First-principles data

4H-silicon carbide, calcium in an interstitial position, in the lowest form on its migration path / hybrid DFT (HSE06) (remark: a rival form or path lies close; not checked against measurements) / V_rel (q = +2, E_F = VBM) 19.1 Å^3 / relaxation volume ΔV_rel of the +2 charge state, Fermi energy at the conduction band edge 19.8 Å^3
clean RuAl(110), Cl atom (bonded to Al and 2 Ru of the surface) of reacted SiH3Cl (split into SiH (on Ru), 2 × H (on Ru) and Cl (on Al and Ru)), coverage 1.00 per nm² / r2SCAN+rVV10 (remark: other products may be lower) / interatomic distance of the Cl-Al bond (adsorbate to substrate) 2.43 Å / shortest Cl–Ru bond length to the surface 2.48 Å / longest Cl–Ru bond length to the surface 2.49 Å / height above the topmost non-hydrogen atom of the adsorbate-free surface 1.9 Å
Mo(110) surface with a 1/2 ML (2×1) oxygen overlayer in threefold sites, F atom (bonded to Si; F-Si 1.57 Å; one of 2 alike) of intact adsorbed SiF4, coverage 0.89 per nm² / r2SCAN+rVV10 (remark: partly dissociated, with a bond stretched by over 18%; at best metastable, as a reacted form is lower) / height above the topmost non-hydrogen atom of the adsorbate-free surface 2.7 Å
decomposition of adsorbed Al(C2H5)2Cl to adsorbed Al(C2H5)Cl and adsorbed C2H5 on Al/Ni-terminated NiAl(110) / optB88-vdW//rev-vdW-DF2 (remark: this method puts whole depositions too far uphill) / reaction energy relative to isolated adsorbed species, without coadsorbate interactions 0.09 eV
GaAl7N8 [Cm], cobalt replacing aluminum, an ordered alloy, on the 2a site with 4 N neighbours at a mean 1.90 Å / r2SCAN with HSE06 band edges (remark: this method missed its lab check) / highest stable charge state 2 e / lowest stable defect charge state -1 e
chlorine adatom on a clean rhenium (0001) surface, coverage 0.95 per nm² / r2SCAN+rVV10 (remark: this method missed its lab check) / E_ads (negative for stable adsorption) -4.13 eV / energy of adsorption from half an isolated Cl2 molecule -2.82 eV
interstitial F in amorphous InGaZnO4 of low density (5.24 g/cm³), at a site where it rests at charge -1 as a fluoride ion, with F bonded to Zn at 2.01 Å, In at 2.16 Å, Fermi level at the conduction band minimum, against ½F2 / DFT (r2SCAN) (remark: a learned potential made the glass; not checked against measurements; one site in one model) / E^f (q = -1) -3.57 eV
gaseous SnH3(OiPr)⁻, doublet, anion of: trihydrido(isopropoxo)tin / ωB97X-D3(BJ) / max Hirshfeld ρ_spin (one lone H on the central Sn) 0.18 / Hirshfeld ρ_spin(OiPr) 0.20
Cu (111), bare, reaction IMe → C5H7N2* + H* (by C-H scission; IMe = 1,3-dimethylimidazol-2-ylidene), 0.88 nm² cell / RPBE//r2SCAN+rVV10 (remark: r2SCAN+rVV10 missed its lab check on barriers) / E_a from the adsorbed state 1.39 eV / ΔE_TS (vs. separated reactants) 1.03 eV
P21/c HfO2 with 3.12% of the cations replaced by Ba, charge-balanced by O vacancies at 1.56% site concentration, clamped to the polar phase's (111) plane at +3% biaxial strain, in its own lowest orientation, one quasi-random Hf31BaO63 cell / HSE06 on r2SCAN+rVV10 geometries (remark: not checked against measurements) / total energy difference with respect to the Pca2_1 ferroelectric film -36.4 meV per formula unit
gaseous BCl2(NH3), name: amminedichloroboron / binary-encounter-Bethe (BEB) theory on Hartree-Fock orbitals with an ωB97M-V threshold (remark: not checked against measurements) / maximum total EI cross section 11.8 Å² / electron impact energy at maximum σ_ion 68 eV
an O vacancy near the interface of Al2O3 on In-terminated InP(001), 0.1 Å into the amorphous Al2O3 from interface 1, the upper cation-terminated (001) face of InP against Al2O3, total charge +1, reaction: H in the O vacancy → the vacancy + H on a nearby anion / hybrid DFT (HSE06) (remark: one path at one site in one model; not checked against measurements) / E_a,fwd 1.33 eV
gaseous Co(triaz)3, triaz: 1,3-diisopropyltriazenido / ωB97M-V//PBE0-D3(BJ) / ground-state 2S+1 1
Ga2O3 (amorphous), O atom (neighbours Ga at 1.83 Å (which has 4 O), Ga at 1.83 Å (4 O), Ga at 2.02 Å (6 O)), defect-free, quenched sample 1, 1 eV broadening, energy scale calibrated to ZnO's measured peak / r2SCAN with a full core hole (remark: such values missed their lab check; a learned potential made the glass) / oxygen K-edge photoabsorption onset (defined by σ reaching 0.25 Mb) 532.62 eV / O K-edge XAS centroid (528–548 eV) 538.96 eV / energy of the 1st of 4 peaks in the oxygen K-edge X-ray absorption spectrum 534.5 eV / position of the 2nd of 4 oxygen K-edge absorption peaks 536.8 eV / hν at O K-edge XAS peak 3 of 4 539.5 eV / E_peak (O K-edge XAS, peak 4 of 4) 545.5 eV
O-terminated TiN(111) (1 ML of O on the sites of the next N layer, with H on one third of the O atoms), N atom (in C5H9N2, which has no bond to the surface; bonded to 3 C; one of 2 alike) of reacted 1,3-dimethylimidazol-2-ylidene (turned into C5H9N2 (with H from the slab, with no bond to the surface)), coverage 1.08 per nm² / r2SCAN ΔSCF on r2SCAN+rVV10 geometries (remark: not checked against measurements; an idealized termination; other products may be lower) / initial-state part of the N 1s shift (relative to N bonded to 3 C in gaseous IMe, after adding the adsorbate-free surface's work function) 2.67 eV
CoSi2(111) without adsorbates, its outer trilayer consisting of one Co plane between two Si planes, Si atom (bonded to H and 3 N) of intact adsorbed SiH(NMe2)3, coverage 0.91 per nm² / PBEsol ΔSCF on r2SCAN+rVV10 geometries (remark: its lab check passed, but had no case like this; at best metastable, as a reacted form is lower; the hole is probably overscreened in this small cell) / Si 2p3/2 core-level binding energy relative to E_F (calibrated against one experimental peak) 102.27 eV / Si 2p3/2 BE shift from the substrate signal 2.69 eV
Al(N(CH3)2) adsorbed on Al-terminated θ-CuAl2(001) / rev-vdW-DF2 (remark: this method missed its lab check) / formation energy ΔE_f with respect to solid aluminum and gaseous CH4, NH3 and H2 0.95 eV
SiCl4 on bare silicon(111), (2×2) with adatoms and rest atoms, coverage 0.65 per nm², intact / RPA+rSE@PBEsol//r2SCAN+rVV10 (remark: not checked against measurements; at best metastable, as a reacted form is lower in r2SCAN+rVV10) / E_ads (negative for stable adsorption) -0.45 eV
reaction of H2O with GaCl2(SbH2)(H2O) in water to give GaCl2(OH)(H2O) and SbH3, undissociated molecules at 1 mol/L in pure water, no explicit solvent / PBE0-D3(BJ)/SMD//B3LYP-D4 (remark: checked against only a few measurements) / free energy of reaction ΔG_r (T = 25 °C) 20.4 kJ/mol
bixbyite indium oxide [Ia-3], complex formed by carbon replacing oxygen and aluminum replacing indium, charge +2, on the In site with 6 O at 2.13 to 2.23 Å / DFT (r2SCAN) (remark: such values missed their lab check) / initial-state O 1s BE shift vs. pristine bulk (one atom at 2.1 Å from the defect center, lower-valued of 2 distinct environments there) 1.30 eV / O 1s BE(defective) − BE(pristine), initial state only, single atom, higher-valued of 2 kinds of site at 2.1 Å from the defect centre 1.38 eV / initial-state chemical shift of the oxygen 1s binding energy for one atom 2.2 Å from the centre of the defect, referenced to the perfect lattice 2.59 eV / initial-state chemical shift of the oxygen 1s binding energy for one atom 2.3 Å from the centre of the defect, referenced to the perfect lattice 2.56 eV / initial-state chemical shift of the oxygen 1s binding energy for one atom 2.8 Å from the centre of the defect, referenced to the perfect lattice 0.92 eV / initial-state O 1s BE shift vs. pristine bulk (one atom at 3.5 Å from the defect center, lower-valued of 2 distinct environments there) 0.74 eV
gas-phase dissociation Si(O)MeCl⁻ → Si(O)Me + Cl⁻ / ωB97M-V//ωB97X-D3(BJ) (remark: not checked against measurements) / dissociation energy at 0 K 1.99 eV
cubic-derived (Fm-3m) ZrO2 (111) film with 5 layers of metal ions and vacuum on both sides, in-plane lattice relaxed, with areas as cut, bare, held to its symmetry / r2SCAN+rVV10 (remark: this method missed its lab check; keeps its phase only while its symmetry is held) / Δd_1,2/d_bulk (cation layers counted from the surface, average of both surfaces) 1.4 % / Δd_2,3/d_bulk (cation layers counted from the surface, average of both surfaces) 3.1 %
gas-phase dissociation TeMe(NHMe)⁻ → TeMe⁻ + NHMe / ωB97M-V//ωB97X-D3(BJ) (remark: not checked against measurements; the ion is at best metastable) / dissociation energy at 0 K 0.26 eV
an O vacancy in amorphous In-Ga-Zn oxide (In:Ga:Zn = 5:1:3), 168-atom sample no. 4 / DD-PBE0 (remark: a learned potential made the glass; not checked against measurements; corrected for the glass's own relaxation) / energy separation E_C − E_T for the +2/0 transition between the lowest-energy sites of the two charge states -0.15 eV
neutral I atom interacting with a neutral Ir atom in vacuum, lowest electronic state found, relative to the separate atoms / scalar-relativistic LDA (remark: not checked against measurements; lacks spin-orbit coupling, which matters here) / interaction energy at a separation of 1.2 Å 131.1 eV / interaction energy at a separation of 1.3 Å 82.98 eV / interaction energy at a separation of 1.4 Å 51.45 eV / interaction energy at a separation of 1.5 Å 31.07 eV / interaction energy at a separation of 1.6 Å 17.86 eV / interaction energy at a separation of 1.8 Å 3.795 eV
amorphous In-Ga-Zn oxide (In:Ga:Zn = 3:1:1), In atom (bonded to 6 O at 2.12 to 2.33 Å), defect-free, quenched sample 1 / HSE06 on r2SCAN geometries (remark: such values missed their lab check, which had only other elements; a learned potential made the glass) / ¹¹⁵In NMR quadrupolar coupling parameter C_Q 124 MHz
LiIrIn2 [Fm-3m] / hybrid DFT (HSE06) (remark: not checked against measurements) / ballistic conductance per unit area across the (001) plane 0.779 ×10¹⁵ S/m² / ballistic conductance per unit area across the (110) plane 0.760 ×10¹⁵ S/m² / ballistic conductance per unit area across the (111) plane 0.775 ×10¹⁵ S/m² / ballistic conductance per area, mean over all planes 0.771 ×10¹⁵ S/m²
gas-phase reaction HfCpCl3 + SiF(OSiH3)3 → HfCpCl2F + SiCl(OSiH3)3, second reactant: a molecular model of a fluoride; surface modeled: silica / PBE0-D3(BJ)//ωB97X-D3(BJ) (remark: not checked against measurements) / ΔH_rxn at 298 K 34.7 kJ/mol
an O vacancy near the interface of amorphous SiO2 on amorphous InGaZnO4, 3.3 Å into the amorphous InGaZnO4 from interface 1, at a site bonded to 1 Ga + 1 In + 2 Zn, Fermi level at the VBM of amorphous InGaZnO4, against O2 molecules / HISS (remark: one site in one model; includes a wider rearrangement of the stack; not checked against measurements) / defect formation energy E_f for q = +1 0.75 eV / defect formation energy E_f for q = 0 3.91 eV
gas-phase dissociative ionization e⁻ + InMe(SiMe3) → In(SiMe3)⁺ + CH3 + 2 e⁻ / PBE0-D3(BJ)//ωB97X-D3(BJ) (remark: not checked against measurements) / thermochemical threshold at 0 K 7.64 eV
amorphous Al2O3 with 7.2 OH per nm², reaction C4H12NOSi* + H2O → C4H13NOSi + OH* at a full inhibitor layer of bis(dimethylamino)dimethylsilane (bound by SiMe2(NMe2)2 + H* → SiC4H12N* + C2H7N; 1.8 per nm²), 1.11 nm² cell, gas at 10 Pa / transition-state theory on ωB97M-V//r2SCAN+rVV10 (remark: r2SCAN+rVV10 missed its lab check on layers' densities and losses; one patch of a glass that a learned potential made; the slab has a lower form) / E_a(from adsorbed state, 250 °C) in the Arrhenius rate law 1.19 eV / log10 of the first-order rate constant for reaction of the adsorbed species, in s⁻¹, at 250 °C 1.5 / log k_b (base 10, backward reaction, s⁻¹) at 250 °C 12.1 / log10 of the reactive sticking coefficient at 250 °C -8.2
SiH2Cl2 adsorbed on Sc/Si-terminated ScSi(010) (axes c < a < b) / detailed balance with unit sticking on rev-vdW-DF2 (remark: this method missed its lab check on binding energies; some starts fell apart, so it may be short-lived) / log10(k_d/s⁻¹) for desorption at 200 °C -8.4 / log10(k_d/s⁻¹) for desorption at 300 °C -4.3 / log10(k_d/s⁻¹) for desorption at 400 °C -1.3